First-principles data

MACE-MPA-0 (machine-learned potential) gives rhombohedral CaZnSbH in R-3m a heat of formation of -0.6 eV atom⁻¹. r2SCAN+rVV10 gives monoclinic Y<sub>3</sub>RhNi in P2<sub>1</sub>/m an atomic volume of 23 Å³ per atom. r2SCAN+D3(BJ) gives the point defect V<sub>Ti</sub> (q = 0) in trigonal TiPt<sub>3</sub>S<sub>8</sub> in P-3m1 (48 atoms/cell) a mean radial displacement of the defect's first coordination shell (positive outward) of 0.006 angstrom and a largest displacement of a host atom of 0.196 angstrom. DFT-PBEsol predicts that the (100) tetragonal SrRuSb<sub>2</sub> surface in P4/nmm (slab thickness = 10.9 Å) has an electron work function of 4.0 eV.